First-principles data

monoclinic (P21/c) HfO2 with Y on 12.5% of the cation sites and Ta on 12.5% of the cation sites, stress-free, one quasi-random Hf24Y4Ta4O64 cell by r²SCAN+rVV10 (remark: not checked against measurements) => orientationally averaged ε_∞ 4.64
N₂O(ads) on bare α-phase Al₂O₃(0001), coverage 0.73 per nm², intact by rev-vdW-DF2//r²SCAN+rVV10 => adsorption energy E_ads (negative = exothermic) -0.58 eV
gaseous AlMe3(C2H4), name: (ethylene)trimethylaluminium by binary-encounter-Bethe (BEB) theory on Hartree-Fock orbitals with an ωB97M-V threshold (remark: not checked against measurements) => total cross section for ionization by electron impact at 10 eV 0.226 Å², total cross section for ionization by electron impact at 12 eV 1.02 Å², total cross section for ionization by electron impact at 15 eV 2.72 Å², total cross section for ionization by electron impact at 20 eV 6.91 Å², total cross section for ionization by electron impact at 30 eV 12.6 Å², total cross section for ionization by electron impact at 50 eV 17.0 Å²
a free-standing (001) film of 6 cation layers cut from non-polar orthorhombic (Pbcn) ZrO2, indexed on a 5.0 × 5.6 × 5.2 Å cell, with 2 H2O taken up on each face per 28 Å² cell by one-shot HSE06 on r²SCAN+rVV10 orbitals and geometries (remark: not checked against measurements; the Pbcn crystal isn't quite a minimum; it may have no barrier to the lower form; only metastable) => relative energy ΔE taking the bulk m-phase (P21/c) and isolated H₂O at 0 K as zero 70.3 meV per cation
gaseous Ta(NH2), name: amidotantalum by r²SCAN-D4//ωB97X-D3(BJ) (remark: not checked against measurements) => vertical electron affinity EA_v 0.20 eV, adiabatic electron affinity (EA_a) 0.22 eV, vertical photodetachment energy of the anion 0.29 eV
reduced-density amorphous InGaZnO₄ (ρ = 5.24 g cm⁻³), Zn atom (bonded to 4 O at 1.88 to 2.02 Å), defect-free, quenched sample 1 by LAK on r²SCAN geometries (remark: such values missed their lab check; a learned potential made the glass) => ⁶⁷Zn NMR quadrupolar coupling parameter C_Q -19.0 MHz
gaseous Mo(PMe3)2, name: bis(trimethylphosphine)molybdenum by PBE0-D3(BJ)//ωB97X-D3(BJ) (remark: the singlet is spin-contaminated, so the true gap may differ much) => relative electronic energy of the singlet (quintet = 0) 0.47 eV
baddeleyite-type (P21/c) ZrO₂ with 1.56% of O sites left empty and no charge compensation of the vacancies, clamped to the polar phase's (001) plane at +2% biaxial strain, in its own lowest orientation, Zr32O63 cell by PBEsol (remark: not checked against measurements) => pseudocubic short-axis length 5.147 Å, median of the three pseudocubic lattice parameters 5.152 Å, longest pseudocubic lattice constant 5.360 Å
isolated Au atom on suspended defect-free single-layer 2H-WSe₂, strained 4% biaxially in tension, where it lands, in a periodic sheet of 81 atoms by HSE06+rVV10 on r²SCAN+rVV10 geometries => highest occupied eigenvalue aligned to the electrostatic vacuum potential on the atom's side -5.09 eV, absolute LUMO level on the vacuum scale, atom side -4.26 eV
Al6 Re1 in Cmcm, V_Re by r2SCAN => relaxation volume V_rel calculated with a supercell of 112 lattice sites -6.8 Å³
amorphous InGaZnO_x (In/Ga/Zn molar ratio 1/4/1), In atom (bonded to 5 O at 2.04 to 2.39 Å), defect-free, quenched sample 1 by HSE06 on r²SCAN geometries (remark: such values missed their lab check, which had only other elements; a learned potential made the glass) => ¹¹⁵In quadrupolar coupling constant C_Q -235 MHz
Al1 Lu2 Ni2 in Immm, r2SCAN structure, axes a < b < c by PBEsol => ρλ along the a axis at constant λ 9.05 ×10⁻¹⁶ Ω m², ρ₀λ product along b (constant mean free path approximation) 24.7 ×10⁻¹⁶ Ω m², (ρ₀λ)_c, constant mean free path 13.3 ×10⁻¹⁶ Ω m², resistivity times electron mean free path (same λ for all states, from the directional mean of the conductivity) 13.3 ×10⁻¹⁶ Ω m²
gaseous HfCl4(AsH3), name: (arsine)tetrachlorohafnium by ωB97M-V//ωB97X-D3(BJ) => Hf 5d character of the added electron's orbital in the geometry-optimised anion 56 %, Cl 3p character of the added electron's orbital in the geometry-optimised anion 12 %, H 1s character of the added electron's orbital in the geometry-optimised anion 7 %, Hf 6s character of the added electron's orbital in the geometry-optimised anion 7 %, fraction of the relaxed anion's excess-electron orbital outside the occupied free-atom shells 13 %, RMS radius of the excess-electron orbital in the relaxed anion 2.0 Å
Cu in Fm-3m, cleavage on the (100) plane, cut between atomic planes 1.79 Å apart by r²SCAN+rVV10 on r²SCAN geometries (remark: not checked against measurements) => relaxed W_sep (1×1 cell, total for the two surfaces) 4.08 J/m2, ideal work of separation W_sep to create two unrelaxed surfaces 4.12 J/m2, maximum traction under rigid separation (estimated at the r2SCAN peak-traction opening) 25.3 GPa
Si(100)-(2×1):Cl with one Cl per dimer atom, etch step (*Si)2(*SiCl)SiCl → the surface without it + SiCl2(g) (SiCl2 leaving, with its neighbour's Cl; biaxially strained by -2%), 1.14 nm² cell by transition-state theory on rev-vdW-DF2//r²SCAN+rVV10 (remark: r2SCAN+rVV10 missed its lab check on barriers; for the first to leave a perfect terrace; the products lie above the transition state) => base-10 logarithm of the rate constant k (s⁻¹) for crossing the activation barrier at 25 °C -50.9, base-10 logarithm of the rate constant k (s⁻¹) for crossing the activation barrier at 250 °C -22.4, base-10 logarithm of the rate constant k (s⁻¹) for crossing the activation barrier at 600 °C -7.1
gaseous MgI2 by PBE0-D3(BJ) => total dipole moment 0.00 D, HOMO eigenvalue -7.78 eV, calculated E_LUMO − E_HOMO 5.86 eV, zero-point vibrational correction 4.6 kJ/mol, S°_298 306 J/(mol K), harmonic wavenumber of the most intense infrared absorption 462 cm⁻¹
a free-standing (101) film of 12 cation layers cut from polar orthorhombic (Pca21) HfO2, polar axis c, 1×2 cell, with 1 × (O²⁻ added on the positive face and O²⁻ taken off on the negative face) per 73 Å² cell by PBEsol on r²SCAN+rVV10 geometries (remark: not checked against measurements) => specific surface energy (mean of both faces) 1.78 J/m2, total energy relative to the bulk m-phase (P21/c) 397.6 meV per cation, E_rel of the parent crystal (reference: bulk monoclinic P21/c) 60.0 meV per cation, total-energy difference from the pristine slab per charge pair introduced at the surfaces (negative = stabilizing) -2.966 eV, E_vac(P+ face) − E_vac(P− face) 0.74 eV
ZrO₂:Sc (Pca2₁, 6.25% cation-site substitution, 1.56% of O sites vacant for charge balance), (111) film at 0% biaxial strain, one quasi-random Zr30Sc2O63 cell, single domain, axis 1 the long one and 3 along the polarization as counted from fluorite by PBEsol (remark: not checked against measurements) => elastic stiffness coefficient c11 (Voigt notation) 354 GPa, elastic stiffness coefficient c22 (Voigt notation) 367 GPa, elastic stiffness coefficient c33 (Voigt notation) 368 GPa, elastic stiffness coefficient c23 (Voigt notation) 126 GPa, elastic stiffness coefficient c13 (Voigt notation) 112 GPa, elastic stiffness coefficient c12 (Voigt notation) 144 GPa
rutile titanium dioxide in P4₂/mnm, Cl_O by DD-RSH-CAM => minimum Cl–Ti interatomic distance in charge state +1 2.31 Å, distance of the Cl atom from the lattice site, charge +1 0.20 Å, minimum Cl–Ti interatomic distance in charge state 0 2.31 Å, distance of the Cl atom from the lattice site, charge 0 0.15 Å
the gas-phase dissociative ionization e⁻ + RuH2(PF3)4 → RuH(PF3)4⁺ + H + 2 e⁻ by r²SCAN-D4//ωB97X-D3(BJ) (remark: not checked against measurements) => thermodynamic threshold (T = 0 K) 10.41 eV
zinc-blende gallium arsenide in F4̄3m, Si_As, charge -1, atom: As with 4 Ga at 2.44 to 2.47 Å, 4.0 Å from the defect by PBEsol ΔSCF on r²SCAN geometries (remark: such values missed their lab check; one k-point can split like atoms by about 0.3 eV) => binding-energy shift of the As 3d photoemission peak from its position in the defect-free material -0.26 eV
the aqueous cleavage of the Si-N bond of Si(CH3)(NH2)2-NHSiH3 (a cluster model of SiCN) by water (helped by H3PO4), 3 further explicit waters, etchant at 1 mol/L, associative path by PBE0-D3(BJ)/SMD//B3LYP-D4 (remark: this method missed its lab check; probably overstates the barrier, as another protonated group would leave first; ωB97M-V's Si-N barriers are far below those from measured etch rates) => Gibbs free energy barrier at 25 °C (largest rise from the reactants or any preceding minimum) 43.1 kJ/mol, log₁₀(k_TST/s⁻¹) per bond (25 °C, [etchant] = 1 M) 5.2
SiCl₄(ads) → SiCl₃(ads) + Cl(ads) on Si-terminated tetragonal WSi₂(112) by rev-vdW-DF2 (remark: this method missed its lab check; the saddle is mainly another motion than the bond's breaking) => activation barrier relative to the adsorbed reactant 0.43 eV, transition-state energy relative to the gas-phase reactant 0.02 eV
β-ZrF₄(100) with one added ZrF₄ unit, added Zr atom (originally bonded to 6 F) carrying 1 TMEDA (TMEDA = tetramethylethylenediamine), 1.54 nm² cell by r²SCAN+rVV10 => Zr Bader charge 2.79 e, total Bader charge on the ligands 0.30 e, outward displacement of the Zr atom 0.06 Å, length of the shortest bond between Zr and a surface atom 2.03 Å, number of remaining Zr–surface bonds 4